bare Ge(100), with buckled dimers (p(2×2)), reaction MoO2Cl2 → MoO2Cl* + Cl* (dissociative adsorption), 1.28 nm² supercell | HSE06-D3(BJ)//r2SCAN+rVV10 (remark: not checked against measurements; its electronic state is in doubt) | ΔE_rxn from the separated reactants to the product -2.08 eV
TiO2 (space group P42/mnm), rutile-type structure, in shear on (001) along [010], other stresses relaxed | RPBE (remark: the same calculation in r2SCAN missed its lab check; in r2SCAN an instability sets in before the peak) | ideal shear strength (first maximum of the true stress) 31.1 GPa
OH-terminated amorphous InGaZnO4 (6.9 OH nm⁻²), band of the torsion of OH bonded to Ga (one mode per cell) at the reacting site after the step O-H* + AlMe3 → O-AlMe2* + CH4, 1.2 nm² surface cell | r2SCAN+rVV10 (remark: such values missed their lab check in r2SCAN+rVV10; one small patch, and a learned potential made the glass; the product may have lower forms) | harmonic frequency 398 cm-1 | harmonic wavenumber ν̃ of the deuterated analogue (D instead of H) 292 cm-1
amorphous In-Ga-Zn oxide (In:Ga:Zn = 5:1:6), In atom (bonded to 6 O at 2.14 to 2.35 Å), defect-free, quenched sample 6 | LAK on r2SCAN geometries (remark: such values missed their lab check, which had only other elements; a learned potential made the glass) | nuclear quadrupole interaction constant C_Q(¹¹⁵In) 80 MHz
reaction Co(Me-amd)2* → Co(CH3NC(CH2)NCH3)(Me-amd)* + H* on Si-terminated CoSi2(111) precovered with 8.1 H per nm², 1.49 nm² cell, Me-amd: N,N'-dimethylacetamidinate | optB88-vdW//rev-vdW-DF2 (remark: the same calculation in rev-vdW-DF2 missed its lab check on clean surfaces' barriers; the layer has a lower arrangement that the search missed; the clean surface was searched harder than the layer) | transition-state destabilisation relative to the clean surface, both energies referenced to the gas (positive = less stable) 0.20 eV
Langmuir–Hinshelwood step CH3OH* + Cl* → CH3O* + HCl* on the (211) surface of Rh precovered with 5.6 Cl per nm², supercell area of 1.07 nm² | rev-vdW-DF2 (remark: this method missed its lab check on clean surfaces' barriers; the clean surface's value is doubtful) | transition-state destabilisation relative to the clean surface, both energies referenced to the gas (positive = less stable) 0.77 eV
SiO2(101) (α-cristobalite, 4.9 single silanols/nm²), band of the Si-O stretch of O bonded to Si and Zr (one mode per cell) at the reacting site before the step Zr-O-H* + Hf(NMe2)4 → Zr-O-Hf(NMe2)3* + HNMe2 (earlier: ZrCl4 binds at O-H and loses Cl as HCl, then H2O replaces the grafted group's Cl with OH, releasing HCl (three times)), 1.6 nm² surface cell | PBEsol | mean internuclear distance r of the bonds taking part in the stretch 1.621 angstrom
Cu2O(111) (clean surface), surface Cu atom (bonded to O; 1.2 Å below the adsorbate-free surface's top heavy atom) beside reacted AlMe2(OiPr) (split into C4H10AlO (on Cu and O) and CH3 (on O)), surface coverage 0.81 nm⁻² | PBEsol ΔSCF on r2SCAN+rVV10 geometries (remark: its lab check passed, but had no case like this; another termination may be more stable; the surface is metastable, as it has a lower form; includes a rearrangement of the slab; other products may be lower; less sure for a transition metal in a compound) | Cu 2p3/2 chemical shift referenced to the substrate's own Cu 2p3/2 line 0.04 eV
bare α-Al2O3(1-102), C atom (bonded to H and 2 C; one of 5 alike) of intact adsorbed aniline, coverage 0.82 per nm² | PBEsol ΔSCF on r2SCAN+rVV10 geometries | BE(C 1s) relative to E_vac of the surface prior to adsorption (single-line experimental calibration) 290.28 eV
amorphous oxide of In and Ga in the atomic ratio 1:5, Ga atom (bonded to 6 O; 2.67 Å from the defect) at interstitial H (charge +1; as a hydroxyl; nearest metals Ga at 2.5 Å, In at 2.6 Å, Ga at 2.6 Å, In at 2.6 Å and Ga at 2.7 Å) | r2SCAN (remark: such values missed their lab check; a learned potential made the glass) | ⁷¹Ga C_Q 8.9 MHz | quadrupolar asymmetry 0.23
the reaction CH3OH* → CH3O* + H* on Ir(111) precovered with 1.9 acac per nm², 1.61 nm² cell, acac: acetylacetonate | optB88-vdW//rev-vdW-DF2 (remark: the same calculation in rev-vdW-DF2 missed its lab check on clean surfaces' barriers; the barrier may be too high, as the path starts above the reactants' lowest state) | reaction barrier measured from the adsorbed reactant 0.78 eV | reverse Ea relative to isolated adsorbed products 0.67 eV
amorphous oxide of In and Ga in the atomic ratio 1:1, O atom (bonded to 4 In; 3.98 Å from the defect) at interstitial H (charge -1; as a hydroxyl; nearest metals Ga at 2.3 Å, Ga at 2.6 Å, In at 2.6 Å, In at 2.9 Å and Ga at 3.1 Å) | r2SCAN (remark: not checked against measurements; a learned potential made the glass; metals trap two of the electrons, and in HSE06 such forms are almost never as stable as charge +1; includes a lasting rearrangement of the glass; without the cell's charged background, about 0.2 eV higher per unit of positive charge; with the core hole its sign may differ) | O 1s binding energy shift in the initial-state approximation, relative to the O mean in the pristine film 0.35 eV | O 1s binding energy shift in the initial-state approximation, relative to the same atom without the defect 0.02 eV
SiO2 on Si(001), Si dangling bond (backed by three Si, a model of the Pb1 centre) near the interface, 0.6 Å into the Si from interface 2, total charge 0, reaction: Si-H + H2S → Si-SH + H2 | RPBE (remark: one path at one site in one model; not checked against measurements) | Ea,rev 1.74 eV
Ta5N6 (space group P63/mcm), C diffusing interstitially, resting state: C_N + kicked-out N | r2SCAN (remark: not checked against measurements; the real crystal is probably full of vacancies, unlike this ideal one) | diffusion barrier in the (001) plane without zero-point correction 3.15 eV | ZPE-corrected diffusion barrier in the (001) plane 3.11 eV
amorphous Ga2O3, Ga atom (bonded to 4 O; to 5 O without the defect; 3.94 Å from the defect) at an O vacancy with one H 3.0 Å away (charge -1; as H on metal; the missing O was bonded to 3 Ga; the metals nearest to the vacant site are Ga at 1.0 Å, Ga at 1.8 Å, Ga at 2.5 Å, Ga at 3.0 Å and Ga at 3.2 Å) | LAK on r2SCAN geometries (remark: such values missed their lab check; a learned potential made the glass; metals trap two of the electrons; includes a lasting rearrangement of the glass) | ⁷¹Ga C_Q 15.7 MHz
reaction Ru(Me-amd)2(CO)2* → Ru(Me-amd)2(CO)* + CO* on Al-terminated RuAl(100) precovered with 1.9 CH3CH(CH2)CH3 per nm², 1.61 nm² cell, Me-amd: N,N'-dimethylacetamidinate | harmonic transition-state theory on RPBE//rev-vdW-DF2 (remark: the saddle has no imaginary mode on a rigid slab; DFT didn't follow the whole path; may be too fast, as any rise to the separated fragments isn't counted; the reactant is unbound in this method, so this means little) | lg(k_fwd/s⁻¹) at 200 °C 4.0 | lg(k_fwd/s⁻¹) at 300 °C 5.3 | lg(k_fwd/s⁻¹) at 400 °C 6.2
a parallel bilayer of CdCl2 in AbC AbC stacking, sites lettered from the bottom, anions in capitals | optB86b-vdW (remark: not checked against measurements) | vdW gap d_vdW (atomic plane to atomic plane) 2.950 angstrom | in-plane rigid-layer mode frequency 16.7 cm-1 | layer-breathing mode (LBM) frequency for rigid layers 31.6 cm-1
cubic ZnTe, Sb at the Zn position (Sb(Zn)), charge-state-specific ground-state geometry | r2SCAN (remark: not checked against measurements) | Ω_rel for q = +1 with EF at the valence-band maximum 29.6 Å^3 | relaxation volume at charge +1, Fermi level at the bottom of the conduction band 45.8 Å^3 | change in formation energy per unit tensile biaxial strain in the (001) plane for charge state +1 with the Fermi level at the valence band maximum -84 meV/% | linear coefficient of E_f(ε) for uniaxial stress in the [110] direction, ε > 0 in tension, charge state +1, εF at the VBM -42 meV/%
H3PO4-assisted Si(NH2)F2-N(SiH3)2 + H2O reaction (aqueous Si–N cleavage, silicon nitride cluster model), associative pathway, 3 additional explicit waters, etchant concentration 1 mol/L | LC-ωPBE-D3(BJ)/SMD//B3LYP-D4 (remark: this method missed its lab check; probably overstates the barrier, as another protonated group would leave first; another of the molecules may react from a side branch more easily; ωB97M-V's Si-N barriers are far below those from measured etch rates) | Gibbs free energy barrier at 25 °C (largest rise from the reactants or any preceding minimum) 53.8 kJ mol⁻¹ | base-10 logarithm of the per-bond Eyring rate in s⁻¹ at 25 °C and an etchant concentration of 1 mol L⁻¹ 3.4
amorphous In-Zn oxide (In:Zn = 5:1), O atom (of a hydroxyl; neighbours Zn at 2.01 Å (which has 4 O), In at 2.17 Å (5 O); H at 0.968 Å; 0.97 Å from the defect) at interstitial H (charge +1; as a hydroxyl; nearest metals Zn at 2.4 Å, In at 2.7 Å, In at 2.8 Å, In at 3.0 Å and In at 3.5 Å) | r2SCAN (remark: such values missed their lab check; a learned potential made the glass) | C_Q (e²qQ/h) of ¹⁷O -5.79 MHz | quadrupolar asymmetry 0.49
tetragonal MoSi2(110)/β-Si3N4(0001) coincidence interface with Mn substituting for Mo, solute coverage 1 atom per 0.53 nm², 3:1 coincidence cell, 29.9° rotation, Si3N4 strained 3.1% and 2.8% | PBEsol (remark: not checked against measurements; an idealized interface, with no sites tried inside the Si3N4) | energy of the solute at its most stable segregation site minus that on a substitutional site in bulk MoSi2 -1.87 eV
ferroelectric orthorhombic (Pca2_1) HfO2(001) sandwiched between short-circuited Co-terminated CoSi2(001) electrodes, 8 cation planes thick, fluorite-type CoSi2 strained to fit the film, abrupt single-domain model, polarization counted from cubic fluorite, polarized from bottom to top, with one O moved from the film's outermost layer into the electrode at the bottom interface, one per 52 Å², neutral cell | LDA on r2SCAN+rVV10 geometries (remark: the same calculation in r2SCAN+rVV10 missed its lab check; the electrode is strained by up to 5.6%) | ΔE for O transfer (film → electrode) 2.54 eV
RuSi (space group Pm-3m), stretched along [100] with all other stress components relaxed to a constant 8 GPa hydrostatic pressure, stress and strain in excess of their hydrostatic values | RPBE (remark: not checked against measurements; in r2SCAN an instability sets in before the peak) | tensile σ_ideal (first true-stress peak) 27.7 GPa | engineering strain at the peak of the tensile stress–strain curve 10 %
Fe_Ga-H complex near the a-HfO2/a-InGaZnO4 interface, 2.9 Å into the a-InGaZnO4 from interface 1 | HSE06 (remark: one site in one model; shallow levels aren't counted) | thermodynamically stable charge state with EF at the valence band maximum of amorphous InGaZnO4 2 e | stable charge state at the CBM of amorphous InGaZnO4 1 e
adsorbed Al(acac)I2 on the aluminum-terminated (100) face of NiAl, acac: acetylacetonate | detailed balance with unit sticking on rev-vdW-DF2 (remark: this method missed its lab check on binding energies) | log10 of the desorption rate constant in s⁻¹ at 200 °C -20.3 | log10 of the desorption rate constant in s⁻¹ at 300 °C -13.4 | log10 of the desorption rate constant in s⁻¹ at 400 °C -8.6
ZrO2:In (Pca2₁, 6.25% cation-site substitution, 1.56% of O sites vacant for charge balance), film orientation (111), biaxial strain 0%, one Zr30In2O63 SQS, switching path: uniform, via tetragonal | LDA (remark: the same calculation in r2SCAN+rVV10 missed its lab check; real films switch at far lower fields) | intrinsic coercive field from the maximum slope of the switching path, forward 7.7 MV/cm | intrinsic coercive field for backward switching, from the steepest slope of the energy path 8.1 MV/cm
GeO2 on (001)-oriented Ge, Ge atom (bonded to 3 Ge at 2.49 to 2.50 Å; 3.9 Å from the defect's centre; 0.6 Å into the Ge from the interface) at interstitial H (charge -1; 2.6 Å into the amorphous GeO2 from the interface) in a stack | r2SCAN ΔSCF on HSE06 geometries (remark: atoms' shifts narrowly missed their lab check; one small model of the interface; atoms move off their sites; the H stays a proton, with its electrons on the stack's own atoms) | Ge 2p core-level shift (CLS) referenced to the same atom in the defect-free cell -1.65 eV
180°-twisted CaI2 bilayer with AbC AcB stacking, stacking order: bottom → top, anions: uppercase | HSE06 on r2SCAN+rVV10 geometries (remark: not checked against measurements) | average electrostatic potential at the top-layer atoms relative to the bottom-layer atoms -9.5 mV
amorphous oxide of Ga and Zn in the atomic ratio 5:1, O atom (bonded to 2 Ga and 1 Zn at 1.83 to 2.03 Å), defect-free quenched configuration #6 | LAK on r2SCAN geometries (remark: such values missed their lab check; a learned potential made the glass) | C_Q (e²qQ/h) of ¹⁷O 3.78 MHz
Al (space group Fm-3m), randomly distributed substitutional S on Al sites, c = 12.0/100 per lattice site, no phonons, direction-averaged | PBEsol + Kubo-Greenwood (remark: the lattice partly rebuilt itself on relaxing; a cell changed shape, which a film might not allow) | residual resistivity ρ0 49.3 uOhm cm | specific residual resistivity of the defects ρ0/c 4.1 μΩ cm per % of sites
fluorine-doped silicate glass (SiOF) with 7 at% F (Si36F8O68 supercell), reaction Si-O + HBr → Si-Br + H-O of one molecule with one Si-O bond, one bond selected for low E_product, r = 1.63 Å, θ(Si–O–Si) = 128°, nearest neighbors of attacked Si: 4 O, of leaving O: 2 Si | r2SCAN+rVV10 (remark: this method missed its lab check on reaction energies; the glass is a bond-switching model) | reaction free energy (25 °C, 1 bar of each gas) 0.38 eV | reaction free energy (400 °C, 1 bar of each gas) 0.94 eV | reaction free energy (900 °C, 1 bar of each gas) 1.65 eV
reaction HfH(cyclo[CCHCHCHCH])CpCl* → HfH(cyclo[CCHCHCHCH])(Cp)* + Cl* on Hf/N-terminated HfN(100) | harmonic transition-state theory on optB88-vdW//rev-vdW-DF2 (remark: the same calculation in rev-vdW-DF2 missed its lab check on barriers) | lg(k_fwd/s⁻¹) at 200 °C 9.9 | lg(k_fwd/s⁻¹) at 300 °C 10.4 | lg(k_fwd/s⁻¹) at 400 °C 10.7 | log10 of the reverse rate coefficient in s⁻¹ per surface site at 300 °C, for unit coverages of the reacting species 11.6